First-principles data

Within HSE06 ΔSCF on r²SCAN+rVV10 geometries, an O atom (in HO2; bonded to O, and to 3 La of the surface) of the adsorbed product of the step OH* + H2O2 → OOH* + H2O on hydroxylated hexagonal La2O3(0001) (10.0 OH/nm²) (coverage 0.83 × 10¹⁴ cm⁻²) (remark: not checked against measurements; one of several forms of this termination; the surface is metastable, as it has a lower form; the product may have lower forms; a little less sure, as it converged slowly) is found to have a shift in oxygen 1s binding energy from that of oxygen bonded to hydrogen and oxygen in H2O2 vapor of -5.66 eV.
Within HSE06 ΔSCF on r²SCAN geometries, the O atom (of those within 4 Å) whose 1s level changes most at interstitial H (charge -1) in amorphous form of Ga2O3 (remark: not checked against measurements; a learned potential made the glass; without the cell's charged background, about 0.2 eV higher per unit of positive charge; some sites aren't minima in HSE06; some sites include a lasting rearrangement of the glass; most sites probably have a lower form) is found to have an O 1s core-level shift (CLS) averaged over 33 sites and referenced to the mean O binding energy in the defect-free film of -0.44 eV, a ΔBE(O 1s) relative to the O mean in the defect-free film (min of 33 sites) of -1.44 eV and an O 1s core-level binding energy shift relative to the O average in the defect-free film (maximum over 33 sites) of 0.60 eV.
An O atom (bonded to 1 Si at 1.61 Å and 2 Hf at 2.15 to 2.32 Å; 3.3 Å from the defect's centre; 0.4 Å into the amorphous HfO2 from the SiO2/HfO2 interface nearest the channel's lower face) at Si on Hf's site (charge 0; 1.9 Å into the amorphous HfO2 from the SiO2/HfO2 interface nearest the channel's lower face) in a stack of HfO2/SiO2 on Si(001) was studied in PBEsol ΔSCF on HSE06 geometries (remark: atoms' shifts narrowly missed their lab check; one small model of the interface; includes a wider rearrangement of the stack), where its O 1s BE shift vs. the same atom without the defect equals -0.76 eV, its initial-state contribution to the O 1s core-level shift relative to the same atom without the defect equals -0.93 eV and its ΔE_B^final(O 1s), screening term only, vs. the same atom without the defect equals 0.17 eV.
Within HSE06 ΔSCF, an O atom (bonded to 3 Al at 1.74 to 2.00 Å; 5.4 Å into the amorphous Al2O3 from the interface) in a stack of Al2O3 on Ga-terminated GaSb(001) (remark: atoms' shifts narrowly missed their lab check; one small model of the interface) is found to have an E_B − ⟨E_B⟩ for O 1s (average taken inside the amorphous Al2O3) of 0.04 eV.
An O atom (bonded to 1 H at 0.98 Å, 1 Ga at 1.87 Å, 1 Zn at 2.22 Å and 1 In at 2.30 Å; bonded to the added H; 2.3 Å into the amorphous InGaZn4O7 from the interface) at a Zn vacancy with added H (charge +2; spin moment 1 μB; 2.5 Å into the amorphous InGaZn4O7 from the interface) in a stack of amorphous HfO2 on amorphous InGaZn4O7 was studied in r²SCAN ΔSCF on HSE06 geometries (remark: atoms' shifts narrowly missed their lab check; one small model of the interface; the mean of any spin-split line; includes a wider rearrangement of the stack; atoms move off their sites; the passivant doesn't stay bonded at the defect), where its O 1s BE shift vs. the same atom without the defect equals 1.70 eV.
Ga_{Ge}–Si_{Ge} in argutite (GeO2) (charge -1, atom: O with 1 Si at 1.75 Å, 1 Ge at 1.87 Å and 1 Ga at 1.95 Å, 1.8 Å from the defect) was studied in HSE06 ΔSCF on r²SCAN geometries (remark: such values missed their lab check), where its O 1s BE shift vs. pristine crystal equals -0.72 eV.
Within HSE06 ΔSCF on r²SCAN geometries, an O atom (neighbours Ga at 1.80 Å (which has 4 O), In at 2.02 Å (6 O), In at 2.22 Å (7 O)) in amorphous ternary oxide containing indium and gallium in a mole ratio of 1 to 2 (quenched structure 7, no defects) (remark: not checked against measurements; a learned potential made the glass) is found to have an O 1s BE shift vs. mean O BE of the defect-free film of -0.73 eV.
Within PBEsol ΔSCF on r²SCAN+rVV10 geometries, an O atom (in C3CoNO4; bonded to C; O-C 1.13 Å) of reacted Co(CO)3(NO) (split into C2CoNO3 (on Ir) and CO (on Ir and O)) on (2×2) phase of fcc-site O on Ir(111) at 1/4 ML coverage (coverage 0.98 × 10¹⁴ cm⁻²) (remark: not checked against measurements; other products may be lower; a charge-transfer final state, so the main line may lie higher) is found to have a ΔBE(O 1s) vs. O bonded to C in Co(CO)3(NO)(g) (adsorbate-free surface work function Φ added) of -1.55 eV.